Relaxed structures from a DFT study of the reaction SiH2I2* → SiHI2* + H* on Si-terminated tetragonal WSi2(112) precovered with 8.0 Cl per nm²

They can include metastable forms and reference structures, such as a clean host or a free molecule. Learned potentials proposed many of the starting structures, and made any amorphous part.

A slab (Cl10Si60W24), relaxed in rev-vdW-DF2 with the first 48 atoms held:
94
Lattice="12.8777 0 0 -3.2607 9.6582 0 0 0 27.5" pbc="T T F"
Si 3.079 3.092 6
Si 9.518 3.092 6
Si -0.154 6.311 6
Si 6.285 6.311 6
Si 3.051 9.531 6
Si 9.49 9.531 6
Si 5.51 2.3 6.67
Si 11.949 2.3 6.67
Si 2.276 5.519 6.67
Si 8.715 5.519 6.67
Si -0.957 8.739 6.67
Si 5.482 8.739 6.67
W 1.479 1.485 7.322
W 7.918 1.485 7.322
W 4.685 4.705 7.322
W 11.124 4.705 7.322
W 1.451 7.924 7.322
W 7.89 7.924 7.322
Si 3.887 0.671 7.973
Si 10.326 0.671 7.973
Si 0.654 3.89 7.973
Si 7.093 3.89 7.973
Si 3.86 7.109 7.973
Si 10.299 7.109 7.973
Si 3.085 3.098 8.643
Si 9.524 3.098 8.643
Si -0.148 6.317 8.643
Si 6.29 6.317 8.643
Si 3.057 9.537 8.643
Si 9.496 9.537 8.643
W 5.493 2.283 9.294
W 11.932 2.283 9.294
W 2.26 5.503 9.294
W 8.699 5.503 9.294
W -0.973 8.722 9.294
W 5.465 8.722 9.294
Si 1.462 1.468 9.946
Si 7.901 1.468 9.946
Si 4.668 4.688 9.946
Si 11.107 4.688 9.946
Si 1.435 7.907 9.946
Si 7.874 7.907 9.946
Si 3.893 0.676 10.616
Si 10.332 0.676 10.616
Si 0.66 3.896 10.616
Si 7.099 3.896 10.616
Si 3.866 7.115 10.616
Si 10.304 7.115 10.616
W 3.066 3.088 11.236
W 9.503 3.088 11.227
W 3.048 9.529 11.244
W 9.487 9.52 11.242
W -0.158 6.312 11.256
W 6.289 6.309 11.261
Si 2.236 5.525 11.896
Si 8.717 5.503 11.88
Si -0.933 8.709 11.905
Si 5.484 8.759 11.879
Si 5.498 2.291 12.002
Si 11.937 2.291 12.008
Si 1.449 1.494 12.729
Si 11.1 4.66 12.708
Si 1.446 7.914 12.712
Si 7.889 1.489 12.782
Si 4.669 4.673 12.768
Si 7.863 7.905 12.765
W 3.883 7.139 13.115
W 3.904 0.691 13.199
W 10.34 0.682 13.2
W 7.136 3.944 13.21
W 0.704 3.95 13.208
W 10.34 7.142 13.168
Si 3.102 3.083 13.815
Si 9.523 3.107 13.814
Si 3.032 9.484 13.828
Si 9.453 9.536 13.81
Si 6.199 6.316 13.856
Si -0.55 5.966 14.303
Si 8.64 5.744 14.364
Si 2.516 5.459 14.47
Si 5.445 8.846 14.506
Si -1.124 9.036 14.517
Cl 0.008 2.833 15.44
Si 4.633 1.421 15.472
Si 11.059 1.468 15.463
Cl 6.301 3.035 15.452
Cl -0.858 5.776 16.368
Cl 2.599 5.685 16.528
Cl 5.389 8.532 16.564
Cl -1.173 8.992 16.586
Cl 9.798 2.632 16.719
Cl 5.568 0.1 16.809
Cl 3.407 2.467 16.819
Cl 11.806 0.15 16.899
